Within ωB97M(2)//PBE0-D3(BJ), the gas-phase reaction Pb(OtBu)4 → Pb(OH)(OtBu)3 + Me2C=CH2 (remark: not checked against measurements) is found to have a molar enthalpy of reaction, Δ_rH_m, at 298 K of 77.4 kJ/mol.
The reaction 1/2 H2(g) → H(surface) on initially bare bixbyite In2O3(111), after adsorbing 4.5 H per nm² (1.78 nm² cell) was studied in HSE06//r2SCAN+rVV10 (remark: not checked against measurements; a rebuilt layer, which a real surface needn't reach; electrons probably enter the slab's conduction band, so it's sensitive to the cell and method; its electronic state is in doubt), where its average reaction energy from zero to this coverage equals -0.37 eV and its ΔE_r averaged over the coverage interval starting at 2.3 nm⁻² and ending at this coverage equals -0.19 eV.
An Al–N defect pair (Al_Hf–N_O) in baddeleyite-type HfO₂ (defect charge +2, O site with CN = 3, host d(O–Hf) = 2.04–2.14 Å) was studied in r²SCAN (remark: such values missed their lab check, which had only other elements; the frozen core may make Hf's shifts 10 to 20% too large), where its initial-state Hf 4f core-level shift ΔE_B with respect to the perfect crystal for the atom at 2.7 Å from the defect centre equals 0.50 eV, its initial-state Hf 4f core-level shift ΔE_B with respect to the perfect crystal for the atom at 3.4 Å from the defect centre equals 0.58 eV and its initial-state Hf 4f core-level binding-energy shift relative to the perfect crystal, averaged over 2 atoms 3.7 Å from the defect center equals 0.57 eV.
a substitutional Mg atom in the top layer of Ti(0001) was studied in RPBE on rescaled rev-vdW-DF2 geometries (remark: the same calculation in rev-vdW-DF2 missed its lab check on pure metals; magnetic, but relaxed without spin; run without spin, though it may be magnetic; reference state: magnetic, but relaxed without spin), where its E_seg (vs. equivalent site 4.5 Å deep, negative when this site is preferred) equals -0.79 eV.
Al in an interstitial position in zincblende BAs (defects of charge +1 at 1 × 10²⁰ cm⁻³, no scattering by free electrons or holes) was studied in r2SCAN + T-matrix and Boltzmann transport (remark: this method missed its lab check on dopants that give free carriers; rough, as its electronic state depends on the k-points), where its avg. phonon-defect relaxation rate 1/τ_def (f = 1.5 THz) equals 0.48 ns⁻¹, its avg. phonon-defect relaxation rate 1/τ_def (f = 2 THz) equals 1.7 ns⁻¹, its avg. phonon-defect relaxation rate 1/τ_def (f = 3 THz) equals 14 ns⁻¹, its avg. phonon-defect relaxation rate 1/τ_def (f = 4 THz) equals 97 ns⁻¹, its avg. phonon-defect relaxation rate 1/τ_def (f = 6 THz) equals 110 ns⁻¹ and its avg. phonon-defect relaxation rate 1/τ_def (f = 8 THz) equals 87 ns⁻¹.
wurtzite Al₀.₆₇Sc₀.₃₃N co-doped with Si on 2.08% of cation sites and C on 2.08% of anion sites (zero external stress, random alloy modelled by one Al₃₁Sc₁₆SiCN₄₇ SQS) was studied in PBEsol (remark: the same calculation in r2SCAN+rVV10 missed its lab check), where its high-frequency relative permittivity ε_∞ perpendicular to c equals 5.48 and its ε_∞,∥ equals 5.82.
the gas-phase dissociative electron attachment e⁻ + CF2Br → CFBr + F⁻ was studied in B2GP-PLYP-D3(BJ)//ωB97X-D3(BJ) (remark: not checked against measurements), where its thermodynamic energy threshold E_thr at 0 K equals 0.70 eV.
Within HSE06 ΔSCF on r2SCAN geometries, a Re dopant on a W site in 2H-WSe₂ (2H polytype, at the measured lattice, charge +1, atom: Se with 1 Re at 2.51 Å and 2 W at 2.52 Å, 2.5 Å from the defect) (remark: such values missed their lab check, which had only other elements) is found to have a Se 3d core-level shift relative to the perfect crystal of 0.59 eV.
Within RPBE//r2SCAN+rVV10, the reaction Si(nPr)(OMe)3 → C6H15O3Si* + H* (by C-H scission; Si(nPr)(OMe)3 = trimethoxy(propyl)silane) on W (110), bare (surface cell area 1.13 nm²) (remark: r2SCAN+rVV10 missed its lab check on barriers) is found to have an E_TS relative to the separated reactants of 0.68 eV.
The reaction C2H3O2* + H* → AcOH at a full inhibitor layer of acetic acid (bound by AcOH + OH* → C2H3O2* + H2O; 3.4 per nm²) on amorphous SiO₂ with 4.1 OH per 100 Å² of surface (surface cell area 1.45 nm²) was studied in transition-state theory on r2SCAN+rVV10 (remark: this method missed its lab check on layers' densities and losses; one patch of a glass that a learned potential made; the loss may only thin the layer; the slab has a lower form), where its log10 of the site-normalised net rate (s⁻¹) at 150 °C, parallel reactions not considered equals -4.1, its log10 of the site-normalised net rate (s⁻¹) at 250 °C, parallel reactions not considered equals -0.8, its log10 of the site-normalised net rate (s⁻¹) at 350 °C, parallel reactions not considered equals 1.5 and its log10 of the site-normalised net rate (s⁻¹) at 450 °C, parallel reactions not considered equals 3.1.
Within PBEsol on HSE06 geometries, N in an interstitial position in baddeleyite (ZrO₂) (charge +2, spin 1/2, about C1 symmetry, nucleus: Zr with 7 O at 2.02 to 2.26 Å and 1 N at 2.61 Å, 2.61 Å from the atom with the most spin) (remark: the isotropic part lacks core polarization) is found to have an axial hyperfine parameter b of ⁹¹Zr (defined by A∥ = a + 2b) of -1.14 MHz.
Within rev-vdW-DF2 with HSE06 band edges, a Hf dopant on a Ga site in CuAu-ordered GaAlAs₂ (P4̄m2) (atomically ordered alloy, each species in equilibrium with its pure elemental phase) (remark: not checked against measurements) is found to have a formation energy with the Fermi level at midgap of 0.79 eV and a q minimizing the formation energy E_f(q) at E_F = E_g/2 above the VBM of 1 e.
Within r²SCAN, a Zn atom (bonded to 5 O at 1.93 to 2.27 Å) in amorphous In-Zn oxide (In:Zn = 1:1) (defect-free, quenched sample 3) (remark: such values missed their lab check; a learned potential made the glass) is found to have a C_Q(⁶⁷Zn) of -9.8 MHz and an asymmetry η_Q of the quadrupole coupling tensor of 0.28.
the gas-phase dissociative ionization e⁻ + SnMe2(CF3) → SnMe2 + CF3⁺ + 2 e⁻ was studied in PBE0-D3(BJ)//ωB97X-D3(BJ) (remark: not checked against measurements), where its thermodynamic energy threshold E_thr at 0 K equals 10.75 eV.
An O atom (bonded to 4 In; 2.88 Å from the defect) at an O vacancy holding one H (charge +1; as H on metal; the missing O was bonded to 3 In and 1 Ga; nearest metals Ga at 1.8 Å, In at 2.3 Å, In at 2.4 Å, In at 2.8 Å and In at 3.7 Å) in a-In-Ga-O (cation ratio In:Ga = 3:1) was studied in r²SCAN (remark: such values missed their lab check; a learned potential made the glass), where its ¹⁷O QCC (C_Q) equals -2.56 MHz and its asymmetry η_Q of the quadrupole coupling tensor equals 0.50.
Within BEEF-vdW on rev-vdW-DF2 geometries, an ordered monolayer of the thiol C18H38S (R-SH → RS* + H*, R = octadecyl, H* on a surface anion) on bare wurtzite ZnO(10-10) (grafting density 3.98 molecules/nm², 2 per simulation cell) (remark: this kind of calculation missed its lab check; such changes were mostly too negative) is found to have a work function change upon coating (vacuum level shift, no band bending) of -0.66 eV.
the gas-phase dissociative ionization e⁻ + Hf(NMe2)2(OH)2 → Hf(NMe2)(OH)2 + NMe2⁺ + 2 e⁻ was studied in r2SCAN-D4//ωB97X-D3(BJ) (remark: not checked against measurements; a ground state's spin is unsure; the ion is taken intact, though it has a lower isomer), where its thermodynamic energy threshold E_thr at 0 K equals 12.30 eV.
Within rev-vdW-DF2 on r2SCAN+rVV10 geometries, one H2 molecule on free-standing pristine monolayer InSe (remark: r2SCAN+rVV10 missed its lab check on the few such cases measured; partly strain, at r2SCAN+rVV10's lattice constant) is found to have a relative energy of the membrane-crossing TS (free gas + sheet = 0) of 1.69 eV, an energy difference between the permeation transition state and the physisorbed state of 1.73 eV and an E(highest point of passage) − E(well inside the opening) of 1.12 eV.
the gas-phase dissociative ionization e⁻ + In(NMe3) → In⁺ + NMe3 + 2 e⁻ was studied in CCSD(T)//ωB97X-D3(BJ) (remark: not checked against measurements), where its thermodynamic energy threshold E_thr at 0 K equals 6.14 eV.
the gas-phase dissociative ionization e⁻ + MoO2(OMe)2 → MoO2(OMe) + OCH3⁺ (rearranged) + 2 e⁻ was studied in PBE0-D3(BJ)//ωB97X-D3(BJ) (remark: not checked against measurements), where its thermodynamic energy threshold E_thr at 0 K equals 11.38 eV.
Within LDA on r2SCAN geometries, the γ-line for a rigid shift of 1/3[1̄21̄0] on the (101̄0) plane of InAs (P6₃mc) (interplanar spacing 2.49 Å at the slip plane) (remark: not checked against measurements) is found to have an unstable stacking fault energy γ_usf with in-plane relaxation also allowed of 760 mJ/m².
the aqueous Si(CH₃)₂(NH₂)-NHSiH₃ + HF + H₃O⁺ reaction (Si–N cleavage, SiCN cluster model) (associative route in 1 M pre-associated etchant with 3 extra explicit solvent waters) was studied in ωB97M-V/SMD//B3LYP-D4 (remark: this method missed its lab check; the change with temperature is unreliable; ωB97M-V's Si-N barriers are far below those from measured etch rates), where its ΔG‡ at 80 °C (maximum rise in G from the reactants or any prior minimum) equals 29.1 kJ/mol and its log₁₀(k_TST/s⁻¹) per bond (80 °C, [preassociated etchant] = 1 M) equals 8.6.
Within scalar-relativistic ωB97M-V, a two-atom system of uncharged He and In in free space (state: lowest found, energy reference: free atoms) (remark: not checked against measurements) is found to have a potential energy of interaction with the atoms 0.07 Å apart of 11401.3 eV, a potential energy of interaction with the atoms 0.1 Å apart of 6611.6 eV, a potential energy of interaction with the atoms 0.125 Å apart of 4562.1 eV, a potential energy of interaction with the atoms 0.15 Å apart of 3318.4 eV, a potential energy of interaction with the atoms 0.2 Å apart of 1970.4 eV and a potential energy of interaction with the atoms 0.25 Å apart of 1280.3 eV.
Within r2SCAN+rVV10 on r2SCAN geometries, La interstitial in a-Al₂O₃ (total charge +3, E_F halfway between the band edges, sample mean over cells with the metal at each cell's lowest-energy site) (remark: not checked against measurements; a learned potential made the glass; the glass settled further in some cells) is found to have an insertion energy relative to bulk La of -3.25 eV and a solution energy (atomic La reference) of -7.47 eV.
the gas-phase dissociation MoO2(acac) → MoO2 + acac (acac: acetylacetonato) was studied in r2SCAN-D4//ωB97X-D3(BJ) (remark: not checked against measurements), where its BDE at 0 K equals 5.16 eV.
Within RPBE//rev-vdW-DF2, the elementary step CH₂C(C)CH₂* → CH₂CCH₂* + C* on the Mo/N termination of β-Mo₂N(001) (remark: not checked against measurements) is found to have a ΔE_rxn (species adsorbed separately) of -0.09 eV.
Within B2GP-PLYP-D3(BJ)//ωB97X-D3(BJ), gaseous ZnEt(NCO) (name: ethyl(isocyanato)zinc) (remark: not checked against measurements) is found to have an ionisation energy (vertical) of 10.50 eV, an IE_ad of 9.64 eV, an adiabatic electron affinity of 0.25 eV and a negative-ion vertical detachment energy of 1.30 eV.
the dissociation of adsorbed CH₂CH into adsorbed C₂H₂ and H on Mo(111) was studied in harmonic transition-state theory on RPBE//rev-vdW-DF2, where its base-10 logarithm of the forward reaction rate constant in s⁻¹ at 200 °C equals 9.1, its base-10 logarithm of the forward reaction rate constant in s⁻¹ at 300 °C equals 9.7, its base-10 logarithm of the forward reaction rate constant in s⁻¹ at 400 °C equals 10.2 and its log10 of the reverse rate constant in s⁻¹ at 300 °C, per site at unit coverages equals 3.6.
An O atom (bonded to 3 In and 1 Ga at 1.96 to 2.21 Å) in a-In-Ga-O (cation ratio In:Ga = 1:1) (defect-free, melt-quenched sample 3) was studied in LAK on r2SCAN geometries (remark: such values missed their lab check; a learned potential made the glass), where its ¹⁷O QCC (C_Q) equals 2.92 MHz.
one Na atom on a substrate-free 1H-MoS₂ single layer with an isolated S vacancy in the upper atomic plane of S was studied in HSE06+rVV10 on r2SCAN+rVV10 geometries (remark: not checked against measurements), where its activation energy for passing through the sheet from above, starting from the landing site equals 7.48 eV and its E_a for penetration of the sheet from below, from the landing site equals 7.19 eV.
thermal ALD of RuAl on Al-terminated RuAl(100) from Ru(tmm)(CO)3, then Al(C2H5)3 (doses: 10 Pa for 2 s then 100 Pa for 10 s, with 5 s purges, tmm: trimethylenemethane) was studied in a mean-field microkinetic model on RPBE//rev-vdW-DF2 (worse than guessing on published processes) (remark: this model missed its lab check; growth from the precursor alone may be false; the model has no sink for the precursor's carbon, so any that stays limits growth; no growth of RuAl, with solid C favoured; that may be false, as this functional puts deposition too far uphill; not yet steady), where its net Al GPC at 400 °C equals 0.0092 atoms/nm² and its net Ru GPC at 400 °C equals 0.00 atoms/nm².
Within r2SCAN+rVV10, perovskite SrTiO3 with 7 Sn for Ti in 8 formula units (one quasi-random cell, stress-free, space group P-1, pseudocubic axes a ≤ b ≤ c) (remark: this method missed its lab check; omits the quantum motion that keeps real SrTiO3 non-polar) is found to have a frequency of the soft mode polarized along a of 113 cm-1, a soft-mode frequency ω_s in the b direction of 244 cm-1, a soft phonon frequency for polarization along c of 239 cm-1, a fraction of the a-axis ionic permittivity due to the soft mode of 0.09, a ratio of the soft-mode dielectric strength to the ionic permittivity along b of 0.09 and a soft-mode fraction of the ionic dielectric tensor component ε_ion,cc of 0.10.